{"compound": "Li3BN2", "space_group": "I41/amd", "system": "C substituting for N, 1 in 8", "method": "RPBE", "maximum spin magnetic moment on a single atom [μ_B]": 0.186}